Compound & Symmetry & System & Method & Result \\
\hline
TaGe2 & - & slab model of the (0001) surface, roughly 11 Å in thickness, outermost Ge sites occupied by Si & GGA-PBEsol & electronic density of states near the Fermi level (within about 0.2 eV) 0.676 states/eV per atom \\
theta-CuGa2 & P4/mmm & - & GGA-PBE & electronic density of states near the Fermi level (within about 0.2 eV) 0.251 states/eV per atom; avg. Fermi velocity vF 11.27 10⁵ m/s \\